Boltzmann transport with scattering in proportion to the density of states (r2SCAN's bands fitted to HSE06's, with spin-orbit coupling) predicts that rutile GeO2 (temperature: 900, bands: hse06, doping: 21) has a Seebeck coefficient at 900 K and a hole concentration of 10²¹ cm⁻³ with a scattering rate proportional to the density of states of 66 uV/K.